DFT results

cyclo[C(CH2CH3)CH2CH2CH2CH] adsorbed on Al-terminated Ni2Al3(10-11) | detailed balance with unit sticking on r2SCAN+rVV10//rev-vdW-DF2 (remark: the same calculation in rev-vdW-DF2 missed its lab check on binding energies) | log10 of the desorption rate constant in s⁻¹ (200 °C) 1.2 | log10 of the desorption rate constant in s⁻¹ (300 °C) 4.1 | log10 of the desorption rate constant in s⁻¹ (400 °C) 6.1